| crystal | symmetry | case | method | result |
|---|---|---|---|---|
| YCoSn | Pnma | - | r²SCAN | Fermi velocity 1.92 10⁵ m/s |
| triclinic LiAs3O4Cl2 | #1 | - | r²SCAN | enthalpy of formation -1.34 eV/atom |
| orthorhombic Al7LiSi2N10 | #29 | - | r²SCAN | mean atomic volume 10.2 Å³/atom |
| orthorhombic SnTl2F4 | #42 | - | vdW-DF-cx | magnetic moment per atom 0.00 μB/atom |
| orthorhombic PtZrP | #62 | wavelength: 633, thickness: 10 | PBEsol, for the best-conducting or the mean polarisation | Epl of the lowest plasmon mode (best-conducting or average polarization) 21.06 eV |
| orthorhombic PdTl2S2 | #55 | - | HSE | calculated band gap 0.63 eV |
| rhombohedral MgBi2AgO6 | #146 | - | r²SCAN | ρ 7.86 g/cm³; energy relative to competing phases 111 meV atom⁻¹; E_coh per atom 3.80 eV/atom; N(EF) 0.29 per eV per atom |
| cubic GaRuReTi | #216 | - | r²SCAN | ρ 11.75 g/cm³; energy relative to competing phases 222 meV atom⁻¹; E_coh per atom 5.65 eV/atom; N(EF) 1.18 per eV per atom |
| tetragonal BeNH (beryllium imide) | #129 | carriers: electrons | PBEsol, with the gap widened to HSE06's | ε∞ (scissor-corrected to the HSE06 gap) 3.1; static dielectric constant with the band gap corrected to the HSE06 value 5.3 |
| tetragonal Co2LaB2 | #139 | - | r²SCAN | ρ 7.01 g/cm³; energy relative to competing phases -56 meV atom⁻¹; E_coh per atom 5.59 eV/atom; N(EF) 0.40 per eV per atom |
| tetragonal OsNb2H2 | #139 | - | r²SCAN | mean atomic volume 10.7 Å³/atom |
| SbIF2 | Amm2 | start: r²SCAN | G0W0 from r²SCAN | minimum direct band gap Eg (G0W0 on r2SCAN) 1.53 eV; r2SCAN-based G0W0 direct–fundamental gap difference 0.02 eV |
| trigonal Mo2WSe2S4 | #156 | - | r²SCAN+D4 | mean atomic volume 19.0 Å³/atom |
| orthorhombic NbScB4 | #63 | - | r²SCAN | ρ 5.30 g/cm³; energy relative to competing phases -41 meV atom⁻¹; E_coh per atom 6.84 eV/atom; N(EF) 0.07 per eV per atom |
| ErTl | Pm-3m | - | PBEsol, Reuss's bound at 300 K | BR (300 K, PBEsol) 60.3 GPa |
| cubic TcSeS | #216 | - | DD-r²SCANH with spin-orbit coupling | smallest vertical gap relative to the band gap Eg, both from DD-r2SCANH 0.33 eV |